- Ti_Si associated with H near the HfO₂/SiO₂/Si₀.₇₅Ge₀.₂₅(001) interface, Si₀.₇₅Ge₀.₂₅ strained to Si, Si₀.₇₅Ge₀.₂₅ side, 3.2 Å from interface 1, i.e. the upper (001) face of Si₀.₇₅Ge₀.₂₅ meeting SiO₂: HISS (remark: one site in one model; shallow levels aren't counted; the passivant doesn't stay bonded at the defect; includes a wider rearrangement of the stack) thermodynamically stable charge state for EF at the Si₀.₇₅Ge₀.₂₅ valence band maximum 1 e, thermodynamically stable charge state at EF = E_CBM in Si₀.₇₅Ge₀.₂₅ -1 e
- a Ge vacancy near the interface of pseudomorphic Si on Si0.75Ge0.25(001), 2.1 Å into the Si0.75Ge0.25 from interface 1, at a site bonded to 4 Si: HISS (remark: one site in one model; shallow levels aren't counted; a nearby site is lower; a lower state of another sort isn't counted) thermodynamically stable charge state for EF at the Si₀.₇₅Ge₀.₂₅ valence band maximum 1 e, thermodynamically stable charge state at EF = E_CBM in Si₀.₇₅Ge₀.₂₅ -2 e